First-principles data

Ca2NdRuO6 (Fm-3m) | SOGGA11 (remark: doubtful) | atomic volume 13.7 Å^3/atom
LiNbO3-type ZnSnO3 (R3c), -0.75% biaxial strain in the (11-20) plane | PBEsol+D3(BJ) | effective mass of electrons 0.19 m₀
lithium orthoniobate (I-42m), constrained to the Li₃VO₄ lattice | WC | calculated minimum direct energy gap 5.305 eV
3R-tantalum carbosulfide, +3% biaxial (0001) strain at constant perpendicular cell length | rVV10 | electronic DOS in a window of about ±0.2 eV centered on the Fermi energy 0.302 states/eV per atom | energy relative to the unstrained structure 28.74 meV atom⁻¹ | ⟨σ∥⟩ (tension positive) 8.884 GPa
K5AgO2Po (P4/mmm) | AK13 (remark: doubtful) | hole eff. mass (directional harmonic avg.) 3.487 m₀
lithium cobalt carbide (LiCo₃C) (Pm-3m) | MS-PBEl | net magnetic moment μ 0.92 μB per atom
UPt2In (I4/mmm), +3% biaxial strain in the (001) plane | PBEsol | strain perpendicular to the (001) plane -3.459 %
Ni₄BSi (P4/mmm) | PBEsol+DMFT | maximum long-time d-shell magnetic moment in the paramagnetic phase 0.024 μB | max. instantaneous d moment 1.014 μB | m*/m_band 1.209
Cs6AgAuSe2 (P-6m2) | PBEsol | hole eff. mass (directional harmonic avg.) 2.607 m₀
PbCdSTe (R3m) | r²SCAN | ΔHf -0.54 eV/atom
Ta₄V₆GeSi (P-3m1), biaxial ε∥ = +1%, (0001) plane | r²SCAN | electronic DOS in a window of about ±0.4 eV centered on the Fermi energy 1.052 states/eV per atom | energy relative to the unstrained structure 2.701 meV atom⁻¹ | ⟨σ∥⟩ (tension positive) 2.520 GPa
intermetallic Mo₂Co₅Rh (Amm2), biaxial ε∥ = +3%, (010) plane | HSE03 | electronic DOS in a window of about ±0.2 eV centered on the Fermi energy 0.522 states/eV per atom | spin polarization around the Fermi energy 20.80 % | maximum spin magnetic moment on a single atom 1.874 μB